Ga5AlSb6 (P3m1, No. 156), neutral point defect V_Ga (site 1 of 5), supercell size: 36 atoms by LDA => calculated gap between the highest occupied and lowest unoccupied levels 0.000 eV
(0 1 0) ordered NbAs0.5P0.5 surface (Pc, No. 7), slab thickness = 14.3 Å by PBE (remark: doubtful: the gap is so narrow that the bands may be crossed or inverted) => calculated band gap 0.0 eV